Simulation summary

* YCu3Ga2 [Cmmm]: LDA V/N 15 Å³ per atom
* Mo$_{2}$RuNi [Cmmm]: LDA (remark: doubtful: it includes the strain energy of another functional's geometry) ΔE relative to P4/mmm 53.09 meV atom⁻¹
* TaNiSi [F$\bar{4}$3m], (001) biaxial strain, ε = +1%: r2SCAN+rVV10 V/N 15 Å³ per atom
* Zn2Al2Se5 [P-3m1]: rVV10 K$_{0}$ 41 GPa
* BeCdGeSO$_{3}$ [P1]: PBEsol K$_{0}$ 85 GPa
* RbAlC2O6 [R-3]: LDA V/N 12 Å³ per atom
* LiLuC [F$\bar{4}$3m]: LDA average electron effective mass 0.84 mₑ
* SrZn5 [F-43m]: mBEEF near-Fermi-level density of states (DOS, window half-width ≈ 0.2 eV) 0.348 states/eV per atom
* AlGaSb$_{2}$O$_{8}$ [P2], (001) biaxial strain, ε = +0.5%: r2SCAN+rVV10 E$_{strain}$ 0.635 meV atom⁻¹, average of the two in-plane principal stresses (tension taken as positive) 1.974 GPa
* CsBeP [P$\bar{6}$m2]: PBEsol min. optical phonon freq. at Γ (imag. as negative) 93.08 cm⁻¹
* Cd$_{2}$ZnSeTe$_{2}$ [I$\bar{4}$m2]: PBEsol min. optical phonon freq. at Γ (imag. as negative) 39.48 cm⁻¹
* SrNiCl$_{6}$ [R$\bar{3}$m]: PBEsol+DMFT largest long-lived d-shell local moment in the paramagnetic state 0.000 μB, max. instantaneous d moment 1.154 μB